Calculated properties

Q: What does LDA on r2SCAN+rVV10 geometries give for a free-standing rutile (P42/mnm) SnO$_{2}$(110) slab with 4 cation layers (2×1 slab model with a 43 Å² cross section, 4 HF added to each of its two faces) (remark: not checked against measurements)?
A: The surface energy per unit area (mean of both faces, relative to the crystal and free HF at 0 K) is -1.0 J/m², the energy with respect to bulk rutile (P42/mnm) and gas-phase HF at 0 K is -339.3 meV per cation and the average adsorption energy E$_{ads}$ per HF molecule, referenced to the clean slab (negative if favourable) is -1.581 eV.

Task: estimate the PBEsol on r2SCAN+rVV10 geometries result for a T-phase (P42/nmc) ZrO$_{2}$ (112) film with 8 layers of metal ions and vacuum on both sides (indices based on a 3.6 × 3.6 × 5.2 Å unit cell, F substituted for 2 O per 37 Å² on each face, 2 F per O removed) (remark: not checked against measurements; it may have no barrier to the lower form; only metastable).
Answer: surface energy per unit area (mean of both faces, relative to the crystal and free HF and H2O at 0 K) -0.5 J/m², formation energy relative to bulk monoclinic P21/c and gas-phase HF and H$_{2}$O at 0 K -76.3 meV per cation and magnitude of the vacuum potential step across the slab 0.00 eV

Q: What does PBEsol in Quantum ESPRESSO on r2SCAN+rVV10 geometries give for a free-standing (010) film of 7 cation layers cut from polar orthorhombic (Pca21) Hf0.5Zr0.5O2 (polar axis c, Hf and Zr in alternate planes, bare) (remark: not checked against measurements)?
A: The surface energy per unit area (mean of both faces) is 1.9 J/m².